Calculated properties

When the initial uptake of HfCl4 after the inhibitor butanethiol (100 Pa; a full layer wherever it stays) on native molybdenum oxide, modeled as amorphous MoO3 with 4.1 OH groups per nm², compared with amorphous SiO2 with 4.1 OH groups per nm² (precursor at 10 Pa) is calculated with transition-state theory on r²SCAN+rVV10 (no better than guessing on published processes) (remark: this method missed its lab check on sticking probabilities; first steps on ideal surfaces, not a film's selectivity; one patch of a glass that a learned potential made; the slab has a lower form; this approach missed its lab check on selectivity), the log10(rate on oxidised Mo / rate on SiO2) at 150 °C is 0.0, the log10(rate on oxidised Mo / rate on SiO2) at 250 °C is -0.1 and the log10(rate on oxidised Mo / rate on SiO2) at 350 °C is -0.2. We ran B2GP-PLYP-D3(BJ)//ωB97X-D3(BJ) on the gas-phase dissociative ionization e⁻ + GaCl3(PMe3) → GaCl2(PMe3)⁺ + Cl + 2 e⁻ (remark: not checked against measurements) and found that its thermochemical threshold at 0 K is 10.43 eV. When an In atom (with a share of the trapped electrons; neighbours O at 2.06, 2.22, 2.28 and 2.31 Å; nearest metal Ga at 2.62 Å; 1.58 Å from the defect) at an O vacancy (charge 0; the missing O was bonded to 2 In and 2 Ga; nearest metals In at 1.6 Å, Ga at 2.0 Å, Ga at 2.4 Å, In at 2.6 Å and Zn at 2.9 Å) in amorphous InGaZnO4 is calculated with LAK ΔSCF on r²SCAN geometries (remark: not checked against measurements; a learned potential made the glass), the In 3d BE shift vs. mean In BE of the defect-free film is -0.26 eV. When the reaction O-H* + HfCp2Me2 → O-Hf(C5H5)2Me* + CH4 (HfCp2Me2 = bis(cyclopentadienyl)dimethylhafnium) at a full inhibitor layer of trimethoxy(propyl)silane (bound by Si(nPr)(OMe)3 + H* → SiC5H13O2* + CH4O; 2.8 per nm²), less one molecule per cell, on a-SiO2 with a surface OH coverage of 4.1 per nm² (1.45 nm² cell) is calculated with rev-vdW-DF2//r²SCAN+rVV10 (remark: not checked against measurements; one patch of a glass that a learned potential made; the slab has a lower form), the ΔE_TS (vs. separated reactants) is 0.27 eV, the activation energy from the adsorbed state is 0.99 eV, the inhibitor-induced shift in transition-state energy (inhibited minus uninhibited surface, each at its best site) is 1.00 eV, the E(adsorbed products) − E(separated reactants) is -1.99 eV and the reaction energy from the separated reactants to the separated products is -1.68 eV. When one Ne atom in amorphous SiO2 network averaging 1/6 OH group per Si atom (model stoichiometry Si36O75H6) (at one cell's bottleneck, in a ring of 7 Si and 7 O atoms, centred 2.1 Å from the nearest atom of the undisturbed glass, closest contact Ne to O 2.34 Å) is calculated with r²SCAN+rVV10 (remark: the glass is a bond-switching model), the hop distance over the barrier is 4.7 Å, the maximum net host-atom displacement Δr_max for the jump is 0.2 Å, the ΔE‡ for that one hop from the shallower to the deeper site (coarser settings) is 0.30 eV and the saddle-point energy of that single hop relative to its lower-energy endpoint (lower-precision settings) is 0.54 eV. We ran r²SCAN+rVV10 on the removal of one surface atom as ZnBr2(g) on HBr-modified wurtzite ZnO(10-10) (3.0 molecules/nm² adsorbed on the clean surface) (1.34 nm² cell) (remark: not checked against measurements; an upper bound) and found that its removal energy at the easiest site found, with any ligands taken from the surface is 4.08 eV. When a nearest-neighbor C_{N}–C_{N} pair in β-silicon nitride (charge 0, on the N site with 3 Si at 1.73 Å, atom: N with 3 Si at 1.70 to 1.72 Å, 2.8 Å from the defect) is calculated with PBEsol ΔSCF on r²SCAN geometries (remark: such values missed their lab check), the N 1s XPS chemical shift vs. the equivalent site in the defect-free crystal is -0.30 eV and the ΔE_B(N 1s) relative to the perfect-crystal N site average is -0.21 eV. When Fe on Al's site in α-AlF3 in R-3c is calculated with r2SCAN, the no. of unpaired e⁻ (charge +2) is 3, the no. of unpaired e⁻ (charge +1) is 4, the no. of unpaired e⁻ (charge 0) is 5, the no. of unpaired e⁻ (charge -1) is 4, the local magnetic moment on the Fe atom in charge state +2, within its PAW sphere is 2.50 μ_B and the local magnetic moment on the Fe atom in charge state +1, within its PAW sphere is 3.45 μ_B. When an inhibitor layer of (dimethylamino)trimethylsilane (bound by SiMe3(NMe2) + F* → C2H6N* + SiC3H9F) on F-terminated amorphous HfO2 (6.7 F nm⁻²) (1.19 nm² cell) is calculated with HSE06-D3(BJ)//r²SCAN+rVV10 (remark: r2SCAN+rVV10 missed its lab check on layers' densities and losses; one patch of a glass that a learned potential made; the slab has a lower form; this layer may not form), the mean reaction energy of the molecules added between 0 and 0.8 per nm² is -0.45 eV and the mean reaction energy of the molecules added between 0.8 and 1.7 per nm² is -0.14 eV. When an F atom in an interstitial site of the asymmetric 70° (10 -6 -4 1)/(8 -6 -2 -9) GB in hcp Ru (site ranked 1 of 79 from the most stable by a learned potential, 0.99 solute atoms per nm²) is calculated with r2SCAN (remark: the solute changed the boundary's structure), the shortest F–Ru interatomic distance is 2.14 Å, the Bader charge of the F solute is -0.72 e and the Voronoi cell volume of the F solute is 13.2 Å3. We ran RPA@PBEsol//r²SCAN+rVV10 on Al(111) with adsorbed AlCl3 and no other surface species or termination layer (coverage 0.91 per nm², intact) (remark: not checked against measurements; counts from the monomer, though the vapour can be largely dimers) and found that its binding energy to the surface (negative if bound) is -0.92 eV. When the recoil ejection of N from the surface of clean TiN(100) (kick 50° from the outward normal at a random open azimuth to the N atom, which has 5 N-Ti bonds to the surface and is outermost, 0.71 nm² cell at 0 K, one trajectory after a recoil of 12.61 eV) is calculated with r²SCAN molecular dynamics, the displacement of N along the outward surface normal after 6.34 fs is 0.53 Å, the displacement of N along the outward surface normal after 12.65 fs is 1.04 Å, the displacement of N along the outward surface normal after 18.67 fs is 1.51 Å, the displacement of N along the outward surface normal after 26.6 fs is 2.02 Å, the displacement of N along the outward surface normal after 37.5 fs is 2.52 Å and the displacement of N along the outward surface normal after 51.65 fs is 3.02 Å. We ran optB88-vdW//rev-vdW-DF2 on the surface reaction SiCl3N(CH3)2* → SiCl2N(CH3)2* + Cl* on the Si-terminated IrSi(011) surface (axes b < a < c) (remark: the same calculation in rev-vdW-DF2 missed its lab check) and found that its activation energy from the adsorbed reactant is 0.40 eV and its apparent activation energy relative to the gas-phase reactant is -0.73 eV. We ran r²SCAN+rVV10 with HSE06 band edges on H on S's site in 1T-HfS2 in P-3m1 (with the pure elements as reservoirs) (remark: not checked against measurements) and found that its formation energy with the Fermi level at midgap is 2.23 eV and its favored charge state for the Fermi level at the gap center is 1 e. We ran r²SCAN ΔSCF on HSE06 geometries on an O atom (bonded to 3 Al at 1.80 to 1.89 Å; 2.6 Å from the defect's centre; 1.2 Å into the amorphous Al2O3 from the interface at the N face (000-1) of Al0.25Ga0.75N) at an O vacancy (charge +2; 2.9 Å into the amorphous Al2O3 from the interface at the N face (000-1) of Al0.25Ga0.75N) in a stack of Al2O3/Al0.25Ga0.75N(0001) (remark: atoms' shifts narrowly missed their lab check; one small model of the interface; the glass has partly ordered; includes a wider rearrangement of the stack; atoms move off their sites) and found that its O 1s core-level shift (CLS) referenced to the same atom in the defect-free cell is 0.89 eV. We ran HSE06 on a vacancy of In in bixbyite In2O3 in Ia-3 (charge +1, spin 1, on the In site with 6 O at a mean 2.19 Å, about C1 symmetry, nucleus: In with 6 O at 2.07 to 2.29 Å, 2.29 Å from the atom with the most spin) (remark: a lower, rearranged state exists; the state is in doubt; the sign means little, as η is near 1) and found that its ¹¹⁵In nuclear quadrupole coupling constant is 142 MHz and its quadrupole asymmetry parameter is 0.98. When MoO2(NH2)Cl2* dissociation to MoO2(NH)Cl2* and H* on the Mo/N termination of β-Mo2N(001) is calculated with r²SCAN+rVV10//rev-vdW-DF2 (remark: the same calculation in rev-vdW-DF2 missed its lab check), the activation energy from the adsorbed reactant is 1.80 eV. We ran r²SCAN+rVV10 on the reaction N-H* + Ru(EtCp)(dmpd) → N-Ru(dmpd)* + EtCpH (Ru(EtCp)(dmpd) = (2,4-dimethylpentadienyl)(ethylcyclopentadienyl)ruthenium) on AlN(0001), with NH2 on three in four of the top Al atoms and NH3 on the rest (1.00 nm² cell) (remark: not checked against measurements; the polar slab has an unscreened field) and found that its E(adsorbed products) − E(separated reactants) is 2.30 eV, its reaction energy from the separated reactants to the separated products is 3.75 eV, its ΔE, separated reactants → separated products, annealed surface is 0.57 eV and its by-product desorption energy is 1.45 eV. When Ti-doped tetragonal Hf0.5Zr0.5O2 (P42/nmc) with 6.25% of the cation sites substituted (clamped to the polar phase's (111) plane at 0% biaxial strain, in its own lowest orientation, one quasi-random Hf15Zr15Ti2O64 cell) is calculated with LDA (remark: not checked against measurements), the mean high-frequency relative permittivity is 5.46. We ran HSE06 at r²SCAN's lattice on a nearest-neighbor H_{i}–Si_{C} pair in carbon in Fd-3m, no. 227 (charge +1, C1 symmetry) and found that its ⟨d(H–C)⟩ (defect H, 2 neighbors, 96-site cell, 1 k-point) is 1.146 Å. We ran rev-vdW-DF2//r²SCAN+rVV10 on a full inhibitor layer of butanal (bound by butanal → C4H7O* + H*) on clean (001) surface of C54-type TiSi2 (1.57 nm² cell, 3.8 molecules per nm²) (remark: r2SCAN+rVV10 missed its lab check on layers' densities and losses; the slab has a lower form) and found that its mean energy of reaction per molecule is -1.53 eV and its reaction energy of putting back the most weakly held molecule is -0.96 eV. We ran transition-state theory on HSE06-D3(BJ)//r²SCAN+rVV10 on the reaction Ru(tmm)(CO)3 → Ru(tmm)(CO)2* + CO (Ru(tmm)(CO)3 = tricarbonyl(trimethylenemethane)ruthenium) at a full inhibitor layer of (dimethylamino)trimethylsilane (bound by SiMe3(NMe2) + H* → SiC3H9* + C2H7N; 3.0 per nm²) on hydroxylated monoclinic ZrO2(-111), with 4.5 bridging OH per nm² (1.33 nm² cell, gas at 10 Pa) (remark: not checked against measurements; from a constrained structure, not a true saddle; the final products' energy is unknown; with estimated vibrations) and found that its log10 of the net rate per site in s⁻¹ at 150 °C, ignoring competing reactions is -42.7, its log10 of the net rate per site in s⁻¹ at 250 °C, ignoring competing reactions is -34.7 and its log10 of the net rate per site in s⁻¹ at 350 °C, ignoring competing reactions is -29.2. When a Ga atom (neighbours O at 1.90, 1.92, 1.96 and 1.99 Å; H at 1.74 Å; nearest metal In at 3.07 Å; 1.74 Å from the defect) at an O vacancy holding one H (charge +1; as H on metal; the missing O was bonded to 3 In and 1 Ga; nearest metals Ga at 1.8 Å, In at 2.2 Å, In at 2.3 Å, In at 2.3 Å and In at 3.4 Å) in amorphous In-Ga-Zn-O (In:Ga:Zn = 5:1:3) is calculated with LAK ΔSCF on r²SCAN geometries (remark: not checked against measurements; a learned potential made the glass; without the cell's charged background, about 0.2 eV higher per unit of positive charge), the Ga 2p BE shift vs. mean Ga BE of the defect-free film is 0.21 eV. We ran r²SCAN + a Boltzmann size-effect model on Heusler Cu2HfAl in Fm-3m, no. 225 ((111) top surface, current in that plane and perpendicular to [10-1], single crystal with fully diffuse surfaces) (remark: not checked against measurements; its bulk resistivity comes from a calculation that missed its lab check) and found that its 295 K resistivity of a 5 nm-thick film is 27.7 uOhm cm, its 295 K resistivity of a 10 nm-thick film is 19.9 uOhm cm and its 295 K resistivity of a 20 nm-thick film is 16.1 uOhm cm. We ran CCSD(T)//ωB97X-D3(BJ) on the gas-phase dissociative ionization e⁻ + Al(vinyl) → Al⁺ + C2H3 + 2 e⁻ (remark: not checked against measurements) and found that its thermochemical threshold at 0 K is 9.39 eV. When initially clean anatase TiO2(101) after substitution of 3.4 O atoms per nm², each by 2 Cl (1.16 nm² cell) is calculated with r²SCAN+rVV10 (remark: from a provisional projection), the initial-state average ICOHP of the back bonds to O left unbroken, for surface Ti that gains 1 added Cl neighbours is -4.18 eV and the mean ICOHP per intact Ti–O back bond in the modified surface, surface Ti carrying 1 added Cl is -4.41 eV. When the gas-phase ion-pair formation e⁻ + AlBr3(PMe3) → AlBr2(PMe3)⁺ + Br⁻ + e⁻ is calculated with PBE0-D3(BJ)//ωB97X-D3(BJ) (remark: not checked against measurements), the thermochemical threshold at 0 K is 6.87 eV. When the reaction MoO2Cl2 → MoO2Cl* + Cl* at a full inhibitor layer of (dimethylamino)trimethylsilane (bound by SiMe3(NMe2) → SiC4H12N* + CH3*; 0.9 per nm²) on clean a-Al2O3 surface (1.11 nm² cell, gas at 10 Pa) is calculated with transition-state theory on r²SCAN+rVV10 (remark: not checked against measurements; one patch of a glass that a learned potential made; the product can fall back, so it assumes a further step that takes 1 s; with estimated vibrations), the log10 of the net rate per site in s⁻¹ at 250 °C, ignoring competing reactions is -4.6, the log10 of the net rate per site in s⁻¹ at 400 °C, ignoring competing reactions is -5.5 and the log10 of the net rate per site in s⁻¹ at 550 °C, ignoring competing reactions is -7.2. When SiCl3OCH3(ads) on TaSi2(10-12) with Si termination is calculated with rev-vdW-DF2 (remark: this method missed its lab check), the ΔE_ads (negative for stable adsorption) is -0.52 eV and the formation energy with respect to gaseous CH4, H2O, SiH4, HCl and H2 is -2.72 eV. When gaseous ScCl2Br (name: bromodichloroscandium) is calculated with ωB97M-V//ωB97X-D3(BJ), the energy change on structural relaxation of the cation after vertical ionization is -0.60 eV and the E(anion, optimized) − E(anion, neutral geometry) is -0.28 eV. When hexagonal ZnO (P63mc) in which Al substitutes for 1.39% of the Zn (dopant concentration 5.9×10²⁰ cm⁻³) (periodic array of neutral dopants, at the undoped r2SCAN lattice, no spin-orbit coupling) is calculated with r2SCAN (remark: the same calculation in HSE06 missed its lab check), the rigid-band blue shift of the absorption edge of the undoped host at the same electron density is 0.956 eV, the rigid-band electron optical effective mass of the undoped host at equal carrier density is 0.395 m_0 and the unscreened intraband plasma energy ħω_p of the dopant-free host with the Fermi level rigidly shifted to the same electron density is 1.43 eV. When a free-standing 0.5 nm thick (100) film of TaP in I41md (3 atomic layers, 300 K, current along [001]) is calculated with RPBE on rescaled r²SCAN geometries (remark: not checked against measurements), the Sharvin conductance per unit width with E_F shifted by -0.2 eV is 1.61 G₀/nm, the Sharvin conductance per unit width with E_F shifted by -0.1 eV is 1.56 G₀/nm, the Sharvin conductance per unit width with E_F shifted by +0.1 eV is 1.42 G₀/nm and the Sharvin conductance per unit width with E_F shifted by +0.2 eV is 1.56 G₀/nm.